Relaxed structures from a DFT study of Au on Ga's site in Ga2O3 (C2/m)

They can include metastable forms and reference structures, such as a clean host or a free molecule. Learned potentials proposed many of the starting structures, and made any amorphous part.

A periodic cell (AuGa67O102, charge -2), relaxed in HSE06:
170
Lattice="-3.3507 -4.5598 -11.2842 -1.3888 -12.1593 5.641 -10.8679 6.0797 -5.6454" pbc="T T T"
Ga -13.497 1.526 -15.267
O -13.067 -4.564 -13.502
O -13.085 -1.524 -13.496
O -13.054 1.518 -13.49
Ga -10.193 -0.011 -12.951
Ga -10.193 -3.054 -12.944
O -9.188 -4.565 -12.668
O -9.215 -1.537 -12.644
Ga -13.41 -6.084 -12.348
Ga -13.431 -3.045 -12.34
Ga -13.423 0 -12.333
O -11.535 -6.072 -11.681
O -5.375 -4.559 -11.656
O -11.548 -3.035 -11.663
O -11.538 -0.016 -11.653
O -13.567 -7.603 -10.939
O -7.424 -6.082 -10.936
O -13.585 -4.558 -10.935
O -7.446 -3.06 -10.897
Ga -11.701 -10.653 -10.253
Ga -11.71 -4.551 -10.256
Ga -11.688 1.524 -10.25
Ga -11.713 -7.604 -10.238
Ga -5.513 -6.069 -10.245
Ga -5.524 -3.028 -10.24
Ga -11.705 -1.517 -10.248
O -9.817 -7.6 -10.027
O -3.594 -6.068 -9.951
O -9.812 -4.536 -9.98
O -9.793 -1.528 -9.91
O -9.794 1.508 -9.908
Ga -8.812 -9.134 -9.676
Ga -8.818 -6.062 -9.686
Ga -8.798 -3.05 -9.591
Ga -8.804 -0.008 -9.616
O -12.051 -12.175 -9.082
O -12.062 -9.146 -9.109
O -5.7 -7.596 -9.105
O -12.062 -6.057 -9.11
O -5.795 -4.54 -9.104
O -12.052 -3.029 -9.089
O -5.862 -1.519 -9.07
O -12.045 0.005 -9.091
O -12.029 3.048 -9.091
O -8.148 -9.586 -8.013
O -8.153 -5.62 -8.026
O -8.35 -12.238 -7.808
O -8.347 -2.963 -7.828
O -8.332 0.02 -7.847
Au -8.157 -7.602 -7.606
Ga -5.439 -13.688 -7.296
Ga -5.461 -10.655 -7.302
Ga -11.579 -9.11 -7.321
Ga -5.436 -7.598 -7.262
Ga -11.578 -6.09 -7.322
Ga -5.448 -4.544 -7.308
Ga -11.58 -3.031 -7.316
Ga -5.421 -1.512 -7.295
Ga -11.579 0.008 -7.321
Ga -11.56 3.041 -7.326
O -10.68 -7.6 -7.072
O -4.447 -12.173 -7.02
O -10.608 -10.653 -7.023
O -4.454 -9.144 -7.021
O -4.447 -6.057 -7.021
O -10.605 -4.547 -7.032
O -4.431 -3.029 -7.019
O -10.597 -1.506 -7.022
O -10.582 1.519 -7.035
O -10.574 4.555 -7.03
Ga -8.684 -13.713 -6.654
Ga -2.533 -3.043 -6.682
Ga -8.673 -1.487 -6.68
Ga -8.668 1.534 -6.695
Ga -8.695 -10.688 -6.602
Ga -8.689 -4.514 -6.616
O -6.766 -13.711 -5.989
O -6.738 -10.717 -5.968
O -12.923 -9.142 -5.999
O -12.916 -6.056 -5.991
O -6.732 -4.485 -5.984
O -6.759 -1.488 -6.002
O -6.768 1.524 -6
O -6.507 -7.6 -5.756
O -2.732 -7.598 -5.281
O -2.708 -4.559 -5.28
O -8.825 -2.98 -5.272
O -2.688 -1.51 -5.278
O -8.823 0.005 -5.287
O -8.828 3.028 -5.288
O -8.836 -12.227 -5.249
O -8.783 -9.336 -5.204
O -8.781 -5.868 -5.217
Ga -6.916 -12.152 -4.578
Ga -6.967 -9.099 -4.586
Ga -13.039 -7.6 -4.615
Ga -6.966 -6.095 -4.594
Ga -6.912 -3.04 -4.599
Ga -6.929 0.001 -4.604
Ga -6.946 3.036 -4.597
O -4.993 -15.192 -4.277
O -11.137 -7.609 -4.276
O -11.172 -4.565 -4.268
O -4.999 -3.009 -4.263
O -11.147 -1.537 -4.287
O -5.018 0.016 -4.259
O -11.122 1.503 -4.317
O -4.998 -12.174 -4.248
O -5.025 -9.145 -4.182
O -5.026 -6.045 -4.19
Ga -4.01 -13.682 -3.968
Ga -4.029 -10.645 -3.956
Ga -10.143 -9.137 -4.019
Ga -4.083 -7.594 -3.979
Ga -10.136 -6.084 -4.03
Ga -4.035 -4.541 -3.967
Ga -10.169 -3.058 -3.99
Ga -4.016 -1.496 -3.975
Ga -10.166 -0.018 -3.991
Ga -10.174 3.035 -3.99
O -7.231 -10.661 -3.401
O -7.348 -7.595 -3.376
O -7.237 -4.529 -3.421
O -7.271 -1.513 -3.446
O -7.287 1.512 -3.438
O -3.56 -13.68 -2.194
O -3.57 -10.639 -2.178
O -9.735 -9.126 -2.216
O -3.588 -7.594 -2.195
O -9.735 -6.086 -2.227
O -3.557 -4.546 -2.197
O -9.715 -3.045 -2.218
O -3.564 -1.51 -2.205
O -3.589 1.505 -2.187
Ga -6.809 -4.55 -1.658
Ga -6.828 -1.525 -1.671
Ga -6.8 -10.635 -1.641
Ga -6.821 -7.59 -1.64
O -5.826 -6.071 -1.35
O -11.962 -4.565 -1.379
O -5.814 -3.028 -1.389
O -5.816 -12.158 -1.345
O -5.832 -9.107 -1.328
Ga -10.052 -7.603 -1.079
Ga -10.046 -4.573 -1.075
Ga -3.911 -12.158 -1.03
Ga -3.926 -9.107 -1.033
Ga -3.918 -6.071 -1.046
Ga -3.905 -3.033 -1.046
Ga -3.921 -0.009 -1.034
O -2.044 -9.103 -0.357
O -8.179 -7.612 -0.362
O -2.038 -6.075 -0.372
O -8.175 -4.57 -0.392
O -2.022 -3.032 -0.38
O -10.218 -6.087 0.339
O -4.093 -10.622 0.384
O -4.091 -7.585 0.394
O -4.074 -4.545 0.354
Ga -2.195 -7.611 1.046
Ga -2.174 -4.567 1.042
Ga -2.202 -10.645 1.052
O -6.456 -6.102 1.325
O -6.427 -9.108 1.391
Ga -5.431 -10.619 1.68
Ga -5.433 -7.583 1.707
O -2.544 -12.169 2.205
O -2.542 -9.127 2.213
O -2.453 -6.097 2.185
Ga -2.076 -12.164 3.971

A periodic cell (AuGa67O102, charge -1, net moment 1 μB), relaxed in HSE06:
170
Lattice="-3.3507 -4.5598 -11.2842 -1.3888 -12.1593 5.641 -10.8679 6.0797 -5.6454" pbc="T T T"
Ga -13.518 1.512 -15.269
O -13.06 -4.562 -13.5
O -13.076 -1.522 -13.493
O -13.061 1.515 -13.493
Ga -10.183 -3.05 -12.944
Ga -10.187 -0.014 -12.944
O -9.18 -4.561 -12.675
O -9.201 -1.533 -12.653
Ga -13.398 -6.085 -12.345
Ga -13.422 -3.043 -12.34
Ga -13.423 -0.003 -12.335
O -11.512 -6.083 -11.665
O -5.373 -4.556 -11.667
O -11.537 -3.033 -11.662
O -11.537 -0.01 -11.652
O -7.425 -6.074 -10.955
O -13.547 -7.602 -10.944
O -13.579 -4.551 -10.941
O -7.435 -3.056 -10.913
O -13.588 -1.518 -10.93
Ga -11.685 -10.651 -10.255
Ga -11.696 -4.538 -10.263
Ga -5.514 -3.029 -10.257
Ga -11.66 -7.592 -10.242
Ga -5.546 -6.075 -10.239
Ga -11.696 -1.512 -10.245
Ga -11.706 1.515 -10.237
O -9.802 -4.525 -9.974
O -9.743 -7.571 -9.863
O -3.626 -6.09 -9.931
O -9.789 -1.516 -9.916
O -9.819 1.494 -9.891
Ga -8.784 -9.13 -9.625
Ga -8.76 -6.016 -9.638
Ga -8.787 -3.034 -9.618
Ga -8.788 -0.002 -9.625
O -12.031 -12.166 -9.08
O -12.05 -9.136 -9.12
O -5.888 -7.599 -9.083
O -12.068 -6.052 -9.125
O -5.774 -4.534 -9.119
O -12.049 -3.025 -9.087
O -5.855 -1.529 -9.077
O -12.063 0 -9.081
O -12.02 3.049 -9.082
O -8.044 -5.656 -8.042
O -8.236 -9.331 -7.907
O -8.329 -2.929 -7.853
O -8.341 -12.199 -7.826
O -8.327 0.037 -7.849
Ga -5.445 -10.651 -7.302
Ga -11.631 -9.155 -7.335
Ga -5.443 -7.602 -7.302
Ga -11.628 -6.035 -7.347
Ga -5.465 -4.562 -7.322
Ga -11.566 -3.021 -7.318
Ga -5.429 -1.525 -7.3
Ga -11.583 0.014 -7.314
Ga -11.568 3.046 -7.307
O -10.751 -7.594 -7.117
O -10.582 -4.548 -7.055
O -4.435 -12.166 -7.031
O -10.605 -10.647 -7.013
O -4.454 -9.128 -7.03
O -4.459 -6.075 -7.025
O -4.448 -3.046 -7.013
O -10.592 -1.496 -7.019
O -10.588 1.525 -7.013
O -10.574 4.561 -7.03
Ga -8.671 -13.703 -6.666
Au -8.697 -7.584 -6.738
Ga -8.641 -4.489 -6.722
Ga -2.553 -3.046 -6.684
Ga -8.672 -1.47 -6.683
Ga -8.67 1.535 -6.68
Ga -8.675 -10.684 -6.634
O -6.757 -13.702 -6.003
O -6.74 -10.703 -5.981
O -12.932 -9.14 -5.999
O -12.92 -6.055 -6.003
O -6.74 -4.499 -5.977
O -6.766 -1.486 -6.001
O -6.769 1.525 -5.991
O -6.69 -7.612 -5.929
O -8.825 -12.241 -5.262
O -2.718 -4.563 -5.278
O -8.825 -2.994 -5.292
O -2.69 -1.517 -5.277
O -8.832 0.016 -5.28
O -8.827 3.034 -5.273
O -8.806 -5.902 -5.244
O -8.79 -9.469 -5.085
Ga -6.911 -12.172 -4.586
Ga -6.956 -9.155 -4.56
Ga -13.05 -7.604 -4.61
Ga -6.943 -6.069 -4.592
Ga -6.929 -3.029 -4.605
Ga -6.931 0.005 -4.595
Ga -6.942 3.037 -4.59
O -4.984 -15.191 -4.291
O -4.988 -12.179 -4.27
O -11.122 -7.612 -4.309
O -11.166 -4.554 -4.28
O -5.018 -3.019 -4.257
O -11.156 -1.525 -4.282
O -5.021 0.012 -4.258
O -11.16 1.516 -4.277
O -5.027 -9.125 -4.248
O -5.032 -6.073 -4.249
Ga -3.995 -13.685 -3.978
Ga -4.039 -10.642 -3.975
Ga -10.185 -9.161 -3.961
Ga -4.052 -7.599 -3.977
Ga -10.164 -6.07 -3.994
Ga -4.053 -4.551 -3.975
Ga -10.163 -3.043 -3.998
Ga -4.027 -1.505 -3.981
Ga -10.178 -0.004 -3.985
Ga -10.17 3.031 -3.983
O -7.178 -10.692 -3.387
O -7.309 -7.6 -3.428
O -7.255 -4.538 -3.427
O -7.277 -1.513 -3.442
O -7.287 1.517 -3.435
O -3.56 -13.686 -2.197
O -3.584 -10.64 -2.196
O -9.733 -9.114 -2.185
O -3.59 -7.596 -2.199
O -9.715 -6.078 -2.214
O -3.585 -4.553 -2.203
O -9.703 -3.042 -2.224
O -3.566 -1.518 -2.212
O -3.578 1.515 -2.198
Ga -6.829 -7.599 -1.663
Ga -6.81 -4.554 -1.661
Ga -6.818 -1.52 -1.67
Ga -6.792 -10.652 -1.618
O -5.835 -6.082 -1.375
O -11.951 -4.561 -1.393
O -5.83 -3.033 -1.355
O -5.817 -12.179 -1.332
O -5.833 -9.11 -1.349
Ga -10.041 -4.556 -1.059
Ga -3.921 -12.164 -1.038
Ga -3.925 -9.113 -1.04
Ga -10.056 -7.592 -1.05
Ga -3.928 -6.075 -1.042
Ga -3.917 -3.031 -1.046
Ga -3.914 -0.005 -1.046
O -2.038 -9.11 -0.367
O -8.17 -7.603 -0.365
O -2.046 -6.074 -0.364
O -8.153 -4.554 -0.371
O -2.033 -3.04 -0.361
O -10.217 -6.091 0.347
O -4.092 -10.626 0.373
O -4.092 -7.594 0.377
O -4.092 -4.556 0.357
Ga -2.204 -10.635 1.046
Ga -2.201 -7.602 1.045
Ga -2.207 -4.562 1.052
O -6.432 -6.086 1.344
O -6.422 -9.113 1.381
Ga -5.428 -10.625 1.674
Ga -5.432 -7.591 1.684
O -2.525 -12.166 2.194
O -2.544 -9.12 2.206
O -2.516 -6.091 2.198
Ga -2.076 -12.157 3.969
Ga -2.076 -9.123 3.978

A periodic cell (AuGa67O102), relaxed in HSE06:
170
Lattice="-3.3507 -4.5598 -11.2842 -1.3888 -12.1593 5.641 -10.8679 6.0797 -5.6454" pbc="T T T"
Ga -13.525 1.508 -15.272
O -13.07 -4.558 -13.494
O -13.087 -1.521 -13.489
O -13.071 1.509 -13.495
Ga -10.182 -3.047 -12.937
Ga -10.188 -0.014 -12.934
O -9.181 -4.562 -12.679
O -9.194 -1.53 -12.652
Ga -13.4 -6.083 -12.344
Ga -13.424 -3.04 -12.335
Ga -13.427 -0.005 -12.334
O -11.516 -6.078 -11.661
O -5.373 -4.559 -11.676
O -11.54 -3.028 -11.659
O -11.541 -0.007 -11.649
O -7.428 -6.071 -10.974
O -13.546 -7.602 -10.941
O -13.581 -4.551 -10.934
O -7.431 -3.056 -10.925
O -13.591 -1.518 -10.926
Ga -5.55 -6.077 -10.257
Ga -11.7 -4.533 -10.258
Ga -5.518 -3.039 -10.26
Ga -11.673 -10.639 -10.242
Ga -11.661 -7.581 -10.249
Ga -11.701 -1.511 -10.24
Ga -11.709 1.508 -10.234
O -9.806 -4.507 -9.979
O -9.745 -7.544 -9.87
O -3.634 -6.095 -9.933
O -9.795 -1.507 -9.917
O -9.826 1.485 -9.88
Ga -8.759 -5.992 -9.665
Ga -8.79 -9.087 -9.618
Ga -8.785 -3.018 -9.639
Ga -8.789 -0.004 -9.612
O -12.015 -12.152 -9.073
O -12.013 -9.112 -9.096
O -5.913 -7.603 -9.101
O -12.046 -6.058 -9.106
O -5.782 -4.544 -9.122
O -12.054 -3.024 -9.082
O -5.855 -1.544 -9.076
O -12.073 -0.002 -9.074
O -12.019 3.044 -9.084
O -8.062 -5.671 -8.053
O -8.313 -2.907 -7.874
O -8.336 -12.163 -7.818
O -8.364 -9.172 -7.807
O -8.322 0.045 -7.842
Ga -5.444 -10.653 -7.295
Ga -11.592 -9.148 -7.318
Ga -5.444 -7.603 -7.339
Ga -11.59 -6.024 -7.341
Ga -5.469 -4.569 -7.327
Ga -11.566 -3.012 -7.316
Ga -5.431 -1.535 -7.298
Ga -11.584 0.018 -7.309
Ga -11.567 3.047 -7.308
O -10.631 -7.582 -7.095
O -10.563 -4.533 -7.055
O -4.438 -12.166 -7.029
O -10.596 -10.65 -6.987
O -4.47 -9.12 -7.017
O -4.476 -6.087 -7.011
O -4.455 -3.058 -7.007
O -10.589 -1.491 -7.015
O -10.586 1.528 -7.006
O -10.568 4.561 -7.034
Ga -8.628 -4.455 -6.779
Ga -8.666 -13.701 -6.674
Ga -2.55 -3.048 -6.694
Ga -8.671 -1.46 -6.685
Ga -8.669 1.537 -6.663
Ga -8.688 -10.7 -6.584
Au -8.696 -7.582 -6.646
O -6.758 -13.698 -6.008
O -6.757 -10.686 -5.981
O -12.913 -9.125 -6.012
O -6.799 -7.613 -6.017
O -12.895 -6.074 -6.02
O -6.763 -4.525 -5.981
O -6.771 -1.496 -5.998
O -6.769 1.524 -5.976
O -8.824 -12.248 -5.251
O -8.833 -6.041 -5.321
O -2.715 -4.56 -5.281
O -8.828 -3.02 -5.303
O -2.688 -1.524 -5.283
O -8.833 0.014 -5.273
O -8.823 3.04 -5.261
O -8.799 -9.488 -5.042
Ga -6.91 -12.195 -4.579
Ga -13.059 -7.612 -4.611
Ga -6.928 -6.057 -4.581
Ga -6.939 -3.025 -4.609
Ga -6.934 0.008 -4.585
Ga -6.935 3.042 -4.578
Ga -6.966 -9.203 -4.511
O -4.989 -15.196 -4.299
O -4.993 -12.18 -4.279
O -5.043 -9.121 -4.268
O -11.123 -7.632 -4.32
O -5.036 -6.082 -4.269
O -11.144 -4.568 -4.298
O -5.032 -3.031 -4.259
O -11.161 -1.526 -4.276
O -5.024 0.011 -4.26
O -11.168 1.514 -4.269
Ga -4.003 -13.689 -3.984
Ga -4.049 -10.642 -3.979
Ga -4.049 -7.606 -3.972
Ga -10.185 -6.095 -3.981
Ga -4.05 -4.555 -3.979
Ga -10.162 -3.043 -3.998
Ga -4.035 -1.512 -3.994
Ga -10.18 -0.005 -3.98
Ga -10.174 3.029 -3.981
Ga -10.202 -9.178 -3.924
O -7.176 -10.723 -3.366
O -7.291 -7.603 -3.449
O -7.3 -4.555 -3.44
O -7.288 -1.517 -3.442
O -7.287 1.523 -3.427
O -3.565 -13.692 -2.205
O -3.592 -10.642 -2.202
O -9.72 -9.11 -2.165
O -3.6 -7.6 -2.197
O -9.701 -6.083 -2.217
O -3.599 -4.563 -2.202
O -9.703 -3.042 -2.223
O -3.568 -1.522 -2.227
O -3.571 1.521 -2.207
Ga -6.833 -7.606 -1.664
Ga -6.824 -4.558 -1.668
Ga -6.823 -1.519 -1.671
Ga -6.79 -10.668 -1.595
O -5.837 -9.117 -1.357
O -5.846 -6.084 -1.381
O -11.945 -4.563 -1.4
O -5.841 -3.04 -1.369
O -5.814 -12.193 -1.326
Ga -10.041 -4.555 -1.056
Ga -3.924 -3.031 -1.059
Ga -3.913 -0.005 -1.064
Ga -3.914 -12.171 -1.048
Ga -3.926 -9.12 -1.04
Ga -10.053 -7.59 -1.029
Ga -3.939 -6.08 -1.037
O -2.036 -9.116 -0.366
O -8.16 -7.594 -0.355
O -2.051 -6.074 -0.357
O -8.153 -4.555 -0.363
O -2.04 -3.045 -0.37
O -4.083 -10.638 0.365
O -4.094 -7.596 0.376
O -10.21 -6.084 0.355
O -4.102 -4.556 0.37
Ga -2.196 -10.636 1.039
Ga -2.209 -4.566 1.039
Ga -2.207 -7.599 1.052
O -6.412 -9.107 1.384
O -6.411 -6.06 1.386
Ga -5.424 -10.628 1.665
Ga -5.427 -7.584 1.688
O -2.508 -12.167 2.184
O -2.537 -9.125 2.203
O -2.554 -6.081 2.213
Ga -2.074 -12.158 3.964
Ga -2.073 -9.126 3.977

A periodic cell (AuGa67O102, charge +1, net moment 1 μB), relaxed in HSE06:
170
Lattice="-3.3507 -4.5598 -11.2842 -1.3888 -12.1593 5.641 -10.8679 6.0797 -5.6454" pbc="T T T"
Ga -13.523 1.514 -15.268
O -13.066 -4.558 -13.492
O -13.079 -1.519 -13.491
O -13.063 1.517 -13.493
Ga -10.175 -3.044 -12.942
Ga -10.176 -0.012 -12.941
O -9.184 -4.564 -12.663
O -9.183 -1.527 -12.654
Ga -13.405 -6.079 -12.339
Ga -13.406 -3.04 -12.336
Ga -13.404 0 -12.335
O -11.516 -6.08 -11.651
O -5.384 -4.563 -11.656
O -11.523 -3.035 -11.652
O -11.521 -0.001 -11.649
O -7.437 -6.076 -10.952
O -13.565 -7.601 -10.929
O -13.573 -4.556 -10.931
O -7.436 -3.046 -10.929
O -13.573 -1.518 -10.928
Ga -5.552 -6.078 -10.255
Ga -11.692 -4.541 -10.254
Ga -11.678 -10.642 -10.243
Ga -11.685 -7.59 -10.248
Ga -5.545 -3.048 -10.242
Ga -11.689 -1.514 -10.239
Ga -11.693 1.513 -10.237
O -9.766 -7.576 -9.881
O -3.644 -6.086 -9.915
O -9.785 -4.528 -9.936
O -9.78 -1.51 -9.915
O -9.79 1.503 -9.904
Ga -8.788 -6.039 -9.683
Ga -8.792 -9.104 -9.649
Ga -8.781 -3.02 -9.64
Ga -8.785 -0.004 -9.612
O -12.014 -12.155 -9.076
O -12.018 -9.117 -9.091
O -5.919 -7.601 -9.098
O -12.033 -6.066 -9.097
O -5.88 -4.563 -9.089
O -12.036 -3.031 -9.082
O -5.884 -1.536 -9.076
O -12.043 0.001 -9.078
O -12.009 3.043 -9.086
O -8.232 -5.893 -7.936
O -8.312 -2.976 -7.867
O -8.323 -12.168 -7.838
O -8.344 -9.149 -7.829
O -8.318 0.026 -7.843
Ga -5.401 -7.601 -7.356
Ga -5.441 -10.647 -7.3
Ga -11.592 -9.153 -7.319
Ga -11.595 -6.029 -7.33
Ga -5.446 -4.561 -7.311
Ga -11.57 -3.017 -7.311
Ga -5.438 -1.528 -7.3
Ga -11.572 0.012 -7.307
Ga -11.566 3.045 -7.307
O -10.607 -7.588 -7.084
O -4.447 -12.161 -7.018
O -10.577 -10.645 -7.003
O -4.457 -9.122 -7.01
O -4.457 -6.08 -7.008
O -10.569 -4.54 -7.032
O -4.453 -3.048 -7.009
O -10.578 -1.503 -7.017
O -10.578 1.527 -7.013
O -10.569 4.562 -7.03
Ga -8.659 -13.704 -6.689
Ga -8.657 -4.461 -6.718
Ga -2.543 -3.042 -6.693
Ga -8.667 -1.479 -6.689
Ga -8.667 1.53 -6.669
Ga -8.676 -10.711 -6.63
Au -8.675 -7.588 -6.634
O -6.771 -13.687 -6.005
O -6.772 -10.651 -5.99
O -12.904 -9.118 -6.012
O -6.782 -7.601 -6.035
O -12.899 -6.08 -6.015
O -6.779 -4.554 -5.994
O -6.779 -1.513 -6.001
O -6.776 1.523 -5.986
O -8.826 -12.191 -5.264
O -8.833 -6.064 -5.302
O -2.701 -4.556 -5.283
O -8.831 -3.033 -5.289
O -2.695 -1.522 -5.283
O -8.832 0.008 -5.276
O -8.826 3.044 -5.27
O -8.813 -9.283 -5.171
Ga -6.925 -12.189 -4.584
Ga -13.071 -7.604 -4.607
Ga -6.903 -6.044 -4.56
Ga -6.937 -3.021 -4.6
Ga -6.941 0.008 -4.586
Ga -6.936 3.041 -4.583
Ga -6.927 -9.184 -4.526
O -5.022 -15.204 -4.277
O -5.018 -12.168 -4.27
O -5.027 -9.122 -4.273
O -11.133 -7.616 -4.322
O -5.019 -6.082 -4.276
O -11.148 -4.56 -4.292
O -5.031 -3.04 -4.266
O -11.162 -1.518 -4.273
O -5.03 0.003 -4.267
O -11.166 1.521 -4.267
Ga -4.034 -13.688 -3.981
Ga -4.035 -10.647 -3.979
Ga -4.029 -7.605 -3.976
Ga -10.205 -6.086 -3.958
Ga -4.033 -4.554 -3.982
Ga -10.171 -3.034 -3.983
Ga -4.042 -1.517 -3.991
Ga -10.177 0.002 -3.98
Ga -10.171 3.037 -3.983
Ga -10.206 -9.148 -3.93
O -7.273 -7.599 -3.46
O -7.255 -10.685 -3.401
O -7.299 -4.551 -3.437
O -7.289 -1.517 -3.439
O -7.286 1.524 -3.429
O -3.577 -13.685 -2.207
O -3.583 -10.643 -2.204
O -9.707 -9.112 -2.182
O -3.589 -7.602 -2.201
O -9.702 -6.082 -2.208
O -3.588 -4.564 -2.207
O -9.709 -3.041 -2.211
O -3.574 -1.523 -2.221
O -3.571 1.513 -2.212
Ga -6.83 -7.602 -1.665
Ga -6.828 -4.556 -1.66
Ga -6.828 -1.519 -1.668
Ga -6.815 -10.655 -1.625
O -5.83 -12.176 -1.356
O -5.84 -9.12 -1.379
O -5.844 -6.08 -1.384
O -11.958 -4.562 -1.386
O -5.84 -3.039 -1.367
Ga -3.923 -3.038 -1.064
Ga -3.919 -0.006 -1.065
Ga -3.925 -12.166 -1.049
Ga -3.926 -9.122 -1.045
Ga -10.054 -7.594 -1.027
Ga -3.931 -6.084 -1.048
Ga -10.052 -4.555 -1.047
O -2.038 -9.118 -0.363
O -8.161 -7.594 -0.36
O -2.044 -6.075 -0.36
O -8.162 -4.557 -0.359
O -2.041 -3.041 -0.369
O -4.087 -10.642 0.36
O -4.092 -7.598 0.364
O -10.216 -6.081 0.359
O -4.097 -4.557 0.359
Ga -2.204 -10.633 1.043
Ga -2.204 -4.566 1.034
Ga -2.207 -7.597 1.05
O -6.413 -9.116 1.374
O -6.412 -6.071 1.387
Ga -5.428 -10.638 1.658
Ga -5.426 -7.598 1.668
O -2.513 -12.163 2.193
O -2.54 -9.121 2.204
O -2.559 -6.075 2.21
Ga -2.082 -12.158 3.976
Ga -2.081 -9.123 3.979

A periodic cell (AuGa67O102, charge +2), relaxed in HSE06:
170
Lattice="-3.3507 -4.5598 -11.2842 -1.3888 -12.1593 5.641 -10.8679 6.0797 -5.6454" pbc="T T T"
Ga -13.527 1.518 -15.265
O -13.062 -4.557 -13.489
O -13.073 -1.518 -13.492
O -13.061 1.522 -13.493
Ga -10.166 -3.044 -12.946
Ga -10.165 -0.015 -12.949
O -9.17 -1.526 -12.659
O -9.185 -4.566 -12.646
Ga -13.408 -6.073 -12.333
Ga -13.388 -3.039 -12.334
Ga -13.388 0.004 -12.336
O -11.503 0.005 -11.652
O -11.513 -6.081 -11.638
O -5.392 -4.568 -11.647
O -11.503 -3.041 -11.645
O -13.578 -7.599 -10.92
O -7.442 -6.087 -10.932
O -13.561 -4.559 -10.928
O -7.435 -3.044 -10.931
O -13.551 -1.517 -10.93
Ga -5.55 -6.079 -10.258
Ga -11.682 -10.644 -10.244
Ga -11.703 -7.595 -10.246
Ga -11.678 -4.55 -10.248
Ga -5.559 -3.053 -10.232
Ga -11.668 -1.517 -10.239
Ga -11.68 1.516 -10.243
O -9.782 -7.599 -9.882
O -3.647 -6.083 -9.908
O -9.76 -4.557 -9.88
O -9.758 -1.515 -9.914
O -9.754 1.522 -9.934
Ga -8.795 -9.114 -9.68
Ga -8.796 -6.084 -9.681
Ga -8.769 -3.03 -9.633
Ga -8.776 0.001 -9.614
O -12.012 -12.157 -9.081
O -12.02 -9.12 -9.085
O -5.927 -7.602 -9.1
O -12.022 -6.074 -9.085
O -5.922 -4.577 -9.074
O -12.014 -3.037 -9.081
O -5.905 -1.53 -9.077
O -12.011 0.004 -9.083
O -11.997 3.041 -9.09
O -8.305 -12.178 -7.861
O -8.308 -3.017 -7.854
O -8.344 -9.115 -7.835
O -8.347 -6.079 -7.835
O -8.312 0.02 -7.847
Ga -5.366 -7.6 -7.378
Ga -5.436 -13.677 -7.306
Ga -5.437 -10.639 -7.307
Ga -11.597 -9.167 -7.32
Ga -11.601 -6.028 -7.319
Ga -5.443 -4.562 -7.305
Ga -11.566 -3.02 -7.306
Ga -5.445 -1.524 -7.301
Ga -11.559 0.01 -7.306
Ga -11.564 3.045 -7.307
O -10.591 -7.597 -7.06
O -4.455 -12.154 -7.009
O -10.557 -10.645 -7.018
O -4.448 -9.121 -7.003
O -4.449 -6.077 -7.003
O -10.565 -4.549 -7.015
O -4.461 -3.046 -7.009
O -10.567 -1.509 -7.015
O -10.568 1.53 -7.022
O -10.569 4.565 -7.033
Ga -8.652 -13.715 -6.702
Ga -8.664 -10.735 -6.679
Ga -8.673 -4.46 -6.675
Ga -2.547 -3.039 -6.695
Ga -8.662 -1.483 -6.69
Ga -8.663 1.53 -6.676
Au -8.672 -7.597 -6.611
O -6.784 -7.596 -6.055
O -6.779 -13.676 -6.005
O -6.793 -10.607 -6.004
O -12.901 -9.114 -6.014
O -12.904 -6.085 -6.013
O -6.797 -4.589 -6.001
O -6.785 -1.524 -5.999
O -6.781 1.526 -5.997
O -8.823 -12.15 -5.278
O -8.837 -9.092 -5.289
O -8.84 -6.102 -5.288
O -2.691 -4.555 -5.285
O -8.832 -3.044 -5.272
O -2.706 -1.523 -5.283
O -8.83 0.007 -5.278
O -8.825 3.049 -5.281
Ga -6.937 -12.186 -4.587
Ga -13.092 -7.597 -4.605
Ga -6.94 -3.014 -4.587
Ga -6.946 0.01 -4.586
Ga -6.935 3.04 -4.59
Ga -6.876 -9.169 -4.537
Ga -6.878 -6.031 -4.539
O -5.042 -15.206 -4.269
O -5.036 -12.155 -4.27
O -5.001 -9.119 -4.281
O -11.152 -7.595 -4.326
O -5.002 -6.085 -4.281
O -11.151 -4.549 -4.291
O -5.036 -3.049 -4.268
O -11.162 -1.51 -4.269
O -5.036 -0.003 -4.274
O -11.163 1.527 -4.266
Ga -4.057 -13.684 -3.98
Ga -4.02 -10.652 -3.979
Ga -4.002 -7.602 -3.979
Ga -4.02 -4.553 -3.985
Ga -10.178 -3.024 -3.967
Ga -4.052 -1.522 -3.988
Ga -10.172 0.008 -3.978
Ga -10.164 3.042 -3.986
Ga -10.228 -9.111 -3.932
Ga -10.234 -6.074 -3.931
O -7.255 -7.599 -3.475
O -7.303 -10.649 -3.434
O -7.303 -4.551 -3.433
O -7.29 -1.514 -3.432
O -7.283 1.526 -3.432
O -3.591 -13.681 -2.208
O -3.575 -10.645 -2.206
O -9.694 -9.104 -2.201
O -3.574 -7.604 -2.206
O -9.699 -6.077 -2.2
O -3.579 -4.566 -2.211
O -9.713 -3.037 -2.199
O -3.581 -1.527 -2.217
O -3.571 1.504 -2.218
Ga -6.828 -7.6 -1.669
Ga -6.833 -4.555 -1.651
Ga -6.829 -1.519 -1.661
Ga -6.832 -10.645 -1.649
O -5.846 -12.163 -1.38
O -5.839 -9.121 -1.402
O -5.842 -6.078 -1.389
O -11.966 -4.559 -1.382
O -5.841 -3.041 -1.363
Ga -3.937 -12.162 -1.052
Ga -3.924 -9.124 -1.052
Ga -3.923 -6.087 -1.058
Ga -3.921 -3.044 -1.069
Ga -3.923 -0.009 -1.064
Ga -10.055 -7.592 -1.022
Ga -10.062 -4.551 -1.035
O -2.035 -9.121 -0.363
O -8.159 -7.591 -0.365
O -2.036 -6.075 -0.363
O -8.167 -4.558 -0.353
O -2.04 -3.04 -0.37
O -4.088 -7.599 0.349
O -4.09 -10.644 0.353
O -10.221 -6.079 0.362
O -4.092 -4.56 0.35
Ga -2.212 -10.628 1.045
Ga -2.205 -7.594 1.047
Ga -2.197 -4.566 1.025
O -6.413 -9.123 1.362
O -6.41 -6.081 1.394
Ga -5.421 -7.611 1.646
Ga -5.431 -10.647 1.651
O -2.519 -12.156 2.197
O -2.542 -9.115 2.203
O -2.567 -6.068 2.208
Ga -2.09 -12.157 3.981
